Compound  Theory  Remark  Result
SiOH adsorbed on Ru(10-11)  rev-vdW-DF2  -  shortest bond from adsorbate Si to surface Ru 2.43 Å; O-H bond length within the adsorbate 0.97 Å; O-Si bond length within the adsorbate 1.65 Å
dissociation step *CHNH → *CH + *NH on the (100) facet of CoSi terminated by both Co and Si  r²SCAN+rVV10//rev-vdW-DF2  not checked against measurements; the slab's lower magnetic state isn't used  reaction energy (each species adsorbed separately) -0.16 eV